First-principles data

Q: What does r2SCAN give for Al substituting for Ge (site 5 of 5) in Ge5Si7 (space group P3m1, #156) (doped with 20% aluminum)?
A: The calculated energy of the lowest unoccupied state relative to the highest occupied state is 0.000 eV.

Q: What does HSE06@PBE give for a neutral vacant Ge site in scheelite zirconium germanate (24-atom supercell)?
A: The calculated energy of the lowest unoccupied state relative to the highest occupied state is 2.008 eV.

Task: estimate the PBE result for a neutral vacant N site (next to 6 Sc) in Sc3AlN4 (space group P4/mmm, #123) (32-atom supercell).
Answer: calculated energy of the lowest unoccupied state relative to the highest occupied state 0.000 eV

Q: What does PBEsol+D3(BJ) give for CdSnSb2 (space group I-42d) (under +0.75% of biaxial strain in the (001) plane)?
A: The calculated energy of the lowest unoccupied state relative to the highest occupied state is 0.024 eV.

Q: What does RPBE give for Cl substituting for Se in Sn2SSe (space group R-3m) (25% Cl)?
A: The calculated energy of the lowest unoccupied state relative to the highest occupied state is 0.000 eV.

Q: What does WC give for Pd substituting for Pt in sperrylite (platinum diarsenide) (on 1 of 8 sublattice sites)?
A: The calculated energy of the lowest unoccupied state relative to the highest occupied state is 0.000 eV.

Q: What does HSE06 give for SnGe (space group P3m1, #156) (+1% biaxial strain in the (0001) plane)?
A: The calculated energy of the lowest unoccupied state relative to the highest occupied state is 0.000 eV.

Q: What does HSE06 give for In substituting for Pb in B1 lead selenide (on 1 of 16 sublattice sites)?
A: The calculated energy of the lowest unoccupied state relative to the highest occupied state is 0.000 eV, the net μ_spin per cell is 1 μ_B and the largest local spin magnetic moment μ_spin is 0.257 μ_B.

Q: What does r2SCAN give for InGa3Sb4 (space group Amm2, #38)?
A: The calculated energy of the lowest unoccupied state relative to the highest occupied state is 0.000 eV.

Task: estimate the r2SCAN result for Cl substituting for Te in PbCdTe2 (space group R-3m, #166) (on 1 of 14 sublattice sites).
Answer: calculated energy of the lowest unoccupied state relative to the highest occupied state 0.000 eV

Q: What does HSE03 give for a neutral vacant As site in Al4P3As (space group P-4m2, #115) (biaxial ε∥ = +1.5% on (001), 32 atoms/cell)?
A: The calculated energy of the lowest unoccupied state relative to the highest occupied state is 0.000 eV and the largest local spin magnetic moment μ_spin is 0.052 μ_B.

Task: estimate the r2SCAN result for Ni substituting for Co in IrCo3Si4 (space group R3, #146) (doped with 16.7% nickel).
Answer: calculated energy of the lowest unoccupied state relative to the highest occupied state 0.000 eV

Task: estimate the PBE result for CdHgTe2 (space group P3m1, #156).
Answer: calculated energy of the lowest unoccupied state relative to the highest occupied state 0.089 eV

Q: What does PBE give for I substituting for Se (next to 2 Sn and 1 Zr) in ZrSnS2Se2 (space group Pm, #6) (on 1 of 8 sublattice sites)?
A: The calculated energy of the lowest unoccupied state relative to the highest occupied state is 0.000 eV.

Q: What does LDA give for SnSi3Ge4 (space group Amm2) (under -2.4% of biaxial strain in the (010) plane ({110} on the underlying cubic axes))?
A: The calculated energy of the lowest unoccupied state relative to the highest occupied state is 0.000 eV.

Q: What does optB88-vdW give for Pt3S4Se2 (space group P-3m1)?
A: The calculated energy of the lowest unoccupied state relative to the highest occupied state is 0.042 eV.